First-principles data

Q: What does r²SCAN-L give for CaScCu2Si2 (space group P-3m1, no. 164)?
A: The ΔE_f is -0.53 eV atom⁻¹.

Q: What does DFT-PBEsol give for Cs2AgCl (space group P4/mmm)?
A: The ΔE_f is -0.90 eV atom⁻¹.

Task: estimate the DFT-HSE06 result for MgLa2Y (space group P4/mmm, no. 123).
Answer: ΔE_f -0.01 eV atom⁻¹

As measured, MnSn2 (I4/mcm) has a formation enthalpy of -27.4 kJ/mol (tetragonal, 298 K).
Q: What does DFT-PBEsol give for MnSn2 (space group I4/mcm, no. 140)?
A: The ΔE_f is -0.05 eV atom⁻¹.

Q: What does mBEEF give for In6AlP7 (space group R3m, no. 160) (remark: doubtful: it includes the strain energy of another functional's geometry)?
A: The ΔE_f is -0.36 eV atom⁻¹.

Task: estimate the DFT-PBEsol result for KInRuH6 (space group P312).
Answer: ΔE_f -0.17 eV atom⁻¹

Q: What does DFT-PBEsol give for BAsO4 (space group F-43m, no. 216)?
A: The ΔE_f is -1.54 eV atom⁻¹.

Task: estimate the DFT-PBEsol result for Ti3CuN (space group P6_3/mmc, no. 194).
Answer: ΔE_f -0.79 eV atom⁻¹

Q: What does r²SCAN+SOC give for CsCdBi (space group P4/nmm, no. 129) (remark: doubtful: it includes the strain energy of another functional's geometry)?
A: The ΔE_f is -0.44 eV atom⁻¹.

Q: What does DFT-PBEsol give for KRbZrClI3Br2 (space group P1, no. 1)?
A: The ΔE_f is -1.62 eV atom⁻¹.

Task: estimate the DFT-r2SCAN result for BaPdInGa (space group R3m, no. 160).
Answer: ΔE_f -0.61 eV atom⁻¹

Q: What does DFT-r2SCAN give for Ca3AgAl3Sn2 (space group P-62m, no. 189)?
A: The ΔE_f is -0.49 eV atom⁻¹.

Task: estimate the DFT-PBEsol result for TaCu2Al (space group Fm-3m, no. 225).
Answer: ΔE_f -0.02 eV atom⁻¹

Task: estimate the DFT-PBEsol result for Ag2HgSnSSe3 (space group Cm).
Answer: ΔE_f -0.22 eV atom⁻¹

Q: What does SevenNet-0 (machine-learned potential) give for Ag2BiAsO6 (space group C2, no. 5)?
A: The ΔE_f is -0.75 eV atom⁻¹.

Task: estimate the DFT-HSE06 result for Y3PdAg2 (space group P4/mmm, no. 123).
Answer: ΔE_f -0.57 eV atom⁻¹